Simulation summary

compound, space group, system, method, remark, result, lab value
MgZn2O3, P3m1, -1.2% uniaxial strain along [11-20], r2SCAN meta-GGA, -, "lowest optical phonon frequency at Γ (imaginary shown as negative) 55.75 1/cm; average electronic part of the relative permittivity 3.716; n_avg (long-wavelength limit, mean over directions) 1.928", -
CrMo2Mn6Si3, C2/m, -, HSE06 hybrid DFT, -, mean atomic volume 11.3 Å3/atom, -
tetragonal MgSc2GeN4, "I-42m, No. 121", -, DFT (PBEsol), -, mean atomic volume 13.1 Å3/atom, -
tetragonal CdSn4Se5, "I4/m, No. 87", +1.5% biaxial strain in the (001) plane, DFT (PBEsol), -, a-axis length 9.434 angstrom; lattice parameter c 5.886 angstrom; volumetric mass density 6.226 g/cm³; mean nearest-neighbour distance 2.902 angstrom; minimum first-shell distance around Sn 2.937 angstrom; d_max from Sn to its first coordination shell 3.152 angstrom, -
rhombohedral SnSb3, "R-3m, No. 166", +1% uniaxial strain along [11-20], TASK, -, computed VBM–CBM gap 0.00 eV, -
rhombohedral Cd2InSbO6, "R3, No. 146", -, DFT (PBEsol), -, mean atomic volume 12.6 Å3/atom, -
ZnIrF6, R-3, -, r2SCAN meta-GGA, -, computed VBM–CBM gap 0.41 eV, -
ZnScBi, P4/nmm, -, vdW-DF2, -, mean atomic volume 26.9 Å3/atom, -
orthorhombic Ti5Al, "Cmmm, No. 65", -, r2SCAN meta-GGA, "doubtful: the average over energy may be far from the value at the Fermi level itself, and can even change the other way", electronic DOS in a window of about ±0.2 eV centered on the Fermi energy 1.182 states/eV per atom, -
tetragonal La2Zn5Al3, "P-4m2, No. 115", -, MACE-MPA-0 (machine-learned potential), -, mean atomic volume 20.4 Å3/atom, -
monoclinic K2Cu2CrTe4, "C2/m, No. 12", -, PBEsol+DMFT, -, highest long-lived on-site d-electron moment in the paramagnetic (PM) phase 3.499 μB; largest instantaneous d-shell magnetic moment 3.693 μB, -
tetragonal La2ZnSb4, "P-4m2, No. 115", -, HSE06 hybrid DFT, -, computed VBM–CBM gap 0.00 eV, -
tetragonal CuIn3P2Te2, "P-4m2, No. 115", -, DFT-LDA, -, formation energy per atom -0.15 eV/atom, -
Mn2PtPdNi2, P4/mmm, -, DFT (PBEsol), -, B0 182 GPa, -
orthorhombic ZrTaMo4, "Cmmm, No. 65", -, PET-OMat-S (machine-learned potential), -, mean atomic volume 17.0 Å3/atom, -
tetragonal NaLiBeGeSe4, "I-4, No. 82", +1% uniaxial strain along [001], HSE06 hybrid DFT, -, "computed minimum vertical band gap 3.464 eV; hole conductivity effective mass (directional harmonic mean) 0.612 m_e; strain energy per atom 0.106 meV atom⁻¹; uniaxial stress (+ tensile, − compressive) 0.164 GPa", -
Sr2IrPt3In4, P-4m2, at 1.5 GPa, DFT (PBEsol), -, mean atomic volume 22.1 Å3/atom, -
monoclinic Ge2ZnO2Cl2, "C2/m, No. 12", -, r2SCAN meta-GGA, -, computed minimum vertical band gap 2.893 eV, -
tetragonal SrPt2PbGe, "P4/nmm, No. 129", -, WC, -, electronic DOS in a window of about ±0.2 eV centered on the Fermi energy 0.509 states/eV per atom, -
tetragonal Sr2HfSe4, "I4/mmm, No. 139", -, HSE06 hybrid DFT, -, formation energy per atom -1.81 eV/atom, -
Hf3S4Te2, P3m1, -, HSE06+D3(BJ), doubtful: it includes the strain energy of another functional's geometry, formation energy per atom -1.54 eV/atom, -
tetragonal Rh5Pt, "P4/mmm, No. 123", on the lattice of Rh5Co, HSE03, -, electronic DOS in a window of about ±0.4 eV centered on the Fermi energy 0.995 states/eV per atom, -
ThSi2-type barium digermanide, -, -, PBEsol+SOC, -, electronic DOS in a window of about ±0.2 eV centered on the Fermi energy 0.378 states/eV per atom, -
tetragonal LaMnAl6, "P4/mmm, No. 123", on the lattice of SrMnAl6, DFT (PBEsol), -, mean nearest-neighbour distance 2.632 angstrom; mean bond length between the La site and its 16 nearest neighbours 3.432 angstrom, -
tetragonal Y3O4Br, "P4/mmm, No. 123", -, HSE06+BSE, -, BSE refractive index at 589 nm 2.085, -
PdTa2Ge2, C2/m, -, MACE-MPA-0 (machine-learned potential), -, formation energy per atom -0.25 eV/atom, -
hexagonal lead monosulfide, "P63mc, No. 186", -2% biaxial strain in the (0001) plane, GLLB-SC, -, average electron effective mass 0.23 m_e, unstrained PbS (Fm-3m): electron mass 0.1 m_e
trigonal In2AlP2As, "P3m1, No. 156", -, DFT (PBEsol), -, mean atomic volume 24.5 Å3/atom, -
tetragonal RuIrNi3Al5, "P4mm, No. 99", -, SCAN, -, electronic DOS in a window of about ±0.2 eV centered on the Fermi energy 0.426 states/eV per atom, -
tetragonal VFeNi2, "P4/mmm, No. 123", +1% biaxial strain in the (001) plane, PET-OMat-S (machine-learned potential), -, strain energy per atom 1.860 meV atom⁻¹; average in-plane stress (tensile positive) 2.614 GPa, -
trigonal HfMo2Si3C6, "P3m1, No. 156", -, OFR2, -, electronic DOS in a window of about ±0.4 eV centered on the Fermi energy 0.313 states/eV per atom, -
Ru2Ir3Co, Amm2, -2% uniaxial strain along [100], DFT (PBEsol), -, net magnetic moment μ 0.13 μB/atom, -